DFT results

Crystal; System; Method; Remark; Adsorption energy before reaction (negative if bound) [eV]
(101) face of α-cristobalite (SiO2) bearing 4.9 single silanols (≡Si–OH) per square nanometre; reaction O-H* + ScCp3 → O-Sc(C5H5)2* + CpH (first ligand exchange), simulation cell of area 1.63 nm²; RPBE//r²SCAN+rVV10; "not checked against measurements; a ligand has slipped in that state"; 0.40